First-principles data

| crystal | symmetry | method | result |
|---|---|---|---|
| Rb<sub>2</sub>Zn<sub>2</sub>PAs | P-6m2, no. 187 | r²SCAN | density ρ 4.141 g/cm³; average distance from each atom to its closest neighbor 2.804 Å; lattice parameter along the a axis 4.160 Å; cell parameter along the c axis 10.90 Å; average of the 12 shortest interatomic distances from the Rb site 3.633 Å |
| Sc<sub>2</sub>SiAl | Pmma, no. 51 | r²SCAN | density ρ 3.282 g/cm³; average distance from each atom to its closest neighbor 2.856 Å; lattice parameter along the a axis 4.328 Å; b lattice parameter 3.917 Å; cell parameter along the c axis 8.653 Å; average of the 8 shortest interatomic distances from the Si site 2.894 Å |